First-principles data

Compound; Case; Functional; Remark; Initial-state part of the Si 2p3/2 shift (relative to Si bonded to 4 O in gaseous Si(OMe)4, after adding the adsorbate-free surface's work function) [eV]
pristine Cu(111); Si atom (bonded to 4 O) of intact adsorbed Si(OMe)4, coverage 1.14 per nm²; r2SCAN ΔSCF on r2SCAN+rVV10 geometries; not checked against measurements; 1.81